Computed values

(1 0 0)-oriented intermetallic Au2Zn3 surface (Fdd2), 4.6 Å thin film / r2SCAN / density of states within about 0.2 eV of the Fermi energy: 0.359 states/eV per atom
intermetallic YRhIn (P-62m) / LDA / density of states within about 0.2 eV of the Fermi energy: 0.671 states/eV per atom